First-principles data

| crystal | case | functional | remark | result |
|---|---|---|---|---|
| amorphous In-Ga-Zn oxide (In:Ga:Zn = 2:1:3) | O atom (bonded to 1 In, 1 Ga and 2 Zn; to 1 In, 1 Ga and 3 Zn without the defect; 3.12 Å from the defect) at an O vacancy holding two H (charge +2; as one H on metal and a hydroxyl; the missing O was bonded to 2 In and 2 Zn; nearest metals In at 2.1 Å, In at 2.2 Å, Zn at 2.6 Å, Zn at 3.1 Å and Zn at 3.2 Å) | HSE06 on r2SCAN geometries | such values missed their lab check; a learned potential made the glass | ¹⁷O quadrupolar coupling constant C_Q 0.75 MHz |
| amorphous InGaZnO_x (In/Ga/Zn molar ratio 1/4/1) | O atom (bonded to 1 In, 1 Ga and 1 Zn at 1.79 to 2.26 Å), quenched structure 5, no defects | DFT (r2SCAN) | such values missed their lab check; a learned potential made the glass | ¹⁷O quadrupolar coupling constant C_Q 5.49 MHz; asymmetry parameter η of the electric field gradient tensor 0.46 |
| amorphous InGaZnO_x (In/Ga/Zn molar ratio 5/1/3) | O atom (bonded to 1 In, 1 Ga and 2 Zn; 3.01 Å from the defect) at interstitial H (charge -1; as a hydroxyl; nearest metals Zn at 2.4 Å, Zn at 2.5 Å, In at 2.7 Å, In at 3.0 Å and Zn at 3.1 Å) | HSE06 on r2SCAN geometries | such values missed their lab check; a learned potential made the glass; it may ionize in a larger cell; metals trap two of the electrons, and in HSE06 such forms are almost never as stable as charge +1 | ¹⁷O quadrupolar coupling constant C_Q 3.18 MHz |
| amorphous In-Ga-Zn oxide (In:Ga:Zn = 2:1:1) | O atom (bonded to 3 In and 1 Ga; 3.32 Å from the defect) at an O vacancy holding one H (charge -1; as H on metal; the missing O was bonded to 1 In, 1 Ga and 1 Zn; nearest metals Ga at 1.5 Å, In at 1.9 Å, Zn at 2.4 Å, Ga at 3.4 Å and Ga at 3.6 Å) | DFT (r2SCAN) | such values missed their lab check; a learned potential made the glass; it may ionize in a larger cell; metals trap two of the electrons, and in HSE06 such forms are almost never as stable as charge +1 | ¹⁷O quadrupolar coupling constant C_Q -2.25 MHz; asymmetry parameter η of the electric field gradient tensor 0.82 |